{"formula": "Ag diffusion along the Σ9 (221)[1-10] symmetric tilt grain boundary in fcc Cu", "xc": "RPBE", "remark": "the same calculation in r2SCAN missed its lab check", "migration barrier of the pair of substitutional Ag and a vacancy on Cu sites (along [11-4]) [eV]": 0.91, "migration barrier of the Ag interstitial or interstitialcy (along [1-10]) [eV]": 0.45, "migration barrier of the Ag interstitial or interstitialcy (along [11-4]) [eV]": 0.76}